Simulation summary

Formula & Symmetry & System & Method & Remark & Result \\
\hline
Ca2InSbN4 & Pmn21 & - & Boltzmann equation in the hybrid HSE06 & - & ratio of coherences' conductivity κ$_{C}$ to total lattice thermal conductivity at 300 K (Boltzmann equation, HSE06) 1.05 %; κ$_{L}$ anisotropy (max/min) at 300 K from the HSE06 phonon BTE 1.87; κ$_{L}$ along the lowest-κ direction at 300 K (HSE06, BTE) 12.55 W/mK; HSE06 average phonon linewidth-to-frequency ratio at 300 K 0.9 %; orientationally averaged κ$_{ph}$ at T = 300 K from the BTE with HSE06 force constants 18.49 W/mK \\
tetragonal AlCuHg$_{2}$Te$_{4}$ & I$\bar{4}$, no. 82 & temperature: 300, grain: 20 & Boltzmann equation in PBEsol & without scattering by electrons & PBEsol-BTE ⟨κ$_{lat}$⟩ at 300 K 1.68 W/mK; lattice thermal conductivity along the least conductive direction at 300 K (BTE, PBEsol) 1.64 W/mK; ratio of highest to lowest directional lattice thermal conductivity at 300 K from the Boltzmann transport equation with PBEsol 1.06; average lattice thermal conductivity for a grain size of 20 nm at 300 K (BTE, PBEsol) 0.494 W/mK \\
orthorhombic Hf$_{2}$O$_{7}$Sr$_{3}$ & Cmcm, no. 63 & - & DFT (r2SCAN) & - & net magnetic moment μ 0.00 Bohr magnetons per atom \\
orthorhombic CdCsLuTe$_{3}$ & Cmcm, no. 63 & - & hybrid DFT (HSE06) & - & calculated minimum direct energy gap 2.27 eV \\